First-principles data

1. NiF3 (nickel(III) fluoride), (11-20)-oriented film, thickness ≈ 10 Å, H substituted for the outermost F: r2SCAN max. atomic spin moment ms 0.992 Bohr magnetons
2. Ga2Ca2O5 (Ima2, No. 46), Cd(Ga) center (4-fold site), 12.5% Cd doping: PBE0-1/3 max. atomic spin moment ms 0.222 Bohr magnetons
3. Al2Fe (Fd-3m, No. 227), Ga(Al) center (14-fold site), 1 out of 16: PBEsol (remark: doubtful) max. atomic spin moment ms 0.623 Bohr magnetons
4. CoCeSb2(100) (P4/nmm, No. 129), 8.6 Å slab: PBEsol max. atomic spin moment ms 0.000 Bohr magnetons